r2SCAN+U predicts that Cr2Te4O11 (P21/c) has a calculated density of 5.10 g/cm³ and a ΔE vs. competing phases of -3 meV atom⁻¹. RPBE gives ScZn11Al (C2/m, #12) (remark: −0.96 eV on another face) a RPBE Ead(OH) of -1.22 eV. DFT-r2SCAN predicts that Au8TaO4(AsO4)7 (C2) has a mean atomic volume of 15.7 Å^3/atom. DFT-r2SCAN gives CaAu2O4 (I41/a) a r2SCAN high-frequency relative permittivity of 6.12. r2SCAN+D4 predicts that CdSiAsP (Cc, #9) has a formation energy from the elements of -0.24 eV per atom. the study of doping limits (r2SCAN, against HSE06's band edges) gives Na2CdSnS4 (I-4, #82) an upper limit of the Fermi level under n-type doping, measured down from the CBM of 0.379 eV. r2SCAN+rVV10 predicts that the (100) facet of barium bismuth oxide (Pm-3m, #221) has an E_vac − EF of 4.79 eV. DFT-r2SCAN predicts that anti-CdI2-type Ti2O (P-3m1) has a ρ0λ of 16.3 10⁻¹⁶ Ω m², a ρλ figure of merit along the optimum axis of 11.3 10⁻¹⁶ Ω m², a worst-axis ρλ product of 20.9 10⁻¹⁶ Ω m² and a net transport spin polarization along the majority-spin direction of 0.00 %. DFT-r2SCAN predicts that Ti2BN (Cmcm) has a shear modulus of elasticity of 164 GPa and a Young's modulus of 401 GPa. DFT-r2SCAN predicts that Zn2GaO2N (P6_3mc, #186) (gap: HSE06, wavelength: 589, thickness: 500) has a theoretical Kane energy EP of the lowest direct interband transition of 3.73 eV. DFT-r2SCAN predicts that YRhAg (Cmcm, #63) has a calculated density of 8.46 g/cm³, a ΔE vs. competing phases of 48 meV atom⁻¹, a cohesive energy per atom of 4.67 eV per atom and an electronic DOS g(EF) of 0.41 per eV per atom. DFT-r2SCAN predicts that Ba16PrAg8Sc7O32 (I4/mmm, #139) has a formation energy from the elements of -2.68 eV per atom. r2SCAN+rVV10 predicts that Ca16Bi31ScO64 (Cm, #8) has a calculated density of 7.22 g/cm³ and a cohesive energy per atom of 4.63 eV per atom. DFT-r2SCAN predicts that the (10-11) facet of Ca2Mg2Ga15 (R-3m, #166) (remark: perhaps lowered by a distortion) has a surface energy of 0.54 J/m2. QSGW gives MgGa2GeN4 (I-42m, #121) a minimum direct band gap (QSGW) of 4.57 eV. DFT-r2SCAN gives MnCo3Ge2 (P-3m1, #164) a net magnetic moment μ of 1.03 μB per atom. r2SCAN+rVV10 predicts that the (010) facet of tetraboron carbide (Cm, #8) (remark: a learned potential puts a cut that couldn't be used 0.47 J/m² lower) has a CBM depth below vacuum (semi-local functional) of 2.77 eV and an ionization potential (semilocal DFT) of 5.96 eV. DFT-r2SCAN predicts that the (312) facet of Zn4BeS5 (I-4, #82) has a surface energy of 0.57 J/m2. HSE06 with spin-orbit coupling where it matters, at 300 K predicts that rock salt calcium polonide has a hole density-of-states effective mass (HSE06) of 0.47 m₀. DFT-r2SCAN gives the (001) facet of Ti4Mo2Si5 (Ibam, #72) a surface energy of 2.07 J/m2. r2SCANh gives PbMg8Cd15S24 (P1) a theoretical SOC-corrected band gap of 2.22 eV, a calculated density of 4.01 g/cm³ and a ΔE vs. competing phases of 23 meV atom⁻¹. DFT-r2SCAN gives the (113) surface of Mn6GeSi (P4/mmm) an E_vac − EF of 4.36 eV. r2SCAN+rVV10 gives InGa2AlO6 (C2/m) a net magnetic moment μ of 0.00 μB per atom. DFT-r2SCAN predicts that Rh7Sn3 (C2/m, #12) has a formation energy from the elements of -0.30 eV per atom. r2SCAN+rVV10 predicts that SiAs4Se8 (P-4, #81) has a calculated density of 4.43 g/cm³, a ΔE vs. competing phases of 39 meV atom⁻¹ and a cohesive energy per atom of 3.15 eV per atom. DFT-r2SCAN gives CdIn4As4S (R3m, #160) a net magnetic moment μ of 0.00 μB per atom. r2SCAN+rVV10 predicts that Sr2Pd2In (C2/c, #15) has a degree of elongation of the equilibrium particle shape of 1.04, an equilibrium morphology flatness of 1, a Wulff area fraction of the main facet family of 18 %, a mean surface energy of the equilibrium morphology of 0.91 J/m2, a formation energy of a 5 nm nanoparticle of -0.515 eV per atom and a sphericity of the Wulff shape of 0.96. r2SCAN+U gives IrVO5 (C2/c, #15) a shear modulus of elasticity of 47 GPa and a Young's modulus of 114 GPa. r2SCAN+rVV10 predicts that ordered Ba1.5Ca0.5Ge (P2_1/m, #11) has a formation energy from the elements of -0.70 eV per atom. the study of a defect (r2SCAN, against HSE06's band edges) predicts that Sb replacing Si in Cu2ZnSiTe2Se2 (C2, #5) has a ΔHf of the defect at EF = E_VBM + Eg/2 in its most favorable growth limit of 0.98 eV. DFT-PBEsol predicts that hexagonal Pd2Ge (P-62m, #189) has a net magnetic moment μ of 0.00 μB per atom. DFT-r2SCAN gives the (101) facet of platinum monosulfide (P4_2/m, #84) a surface energy of 1.14 J/m2.